DFT results

At the r2SCAN+rVV10 level, a surface Si atom (bonded to 4 O, and to O of the adsorbate; 1.5 Å below the adsorbate-free surface's top heavy atom) beside intact adsorbed O3 on dried amorphous SiO2, with strained, exposed Si and 1.4 free OH per nm² (coverage 0.69 per nm²) (remark: one small patch, and a learned potential made the glass; the surface is metastable, as it has a lower form) shows a minimum Si–O bond length of 1.70 angstrom, a maximum bond distance r<sub>max</sub>(Si–O) of 1.78 angstrom and a bond length between surface Si and adsorbate O of 1.75 angstrom.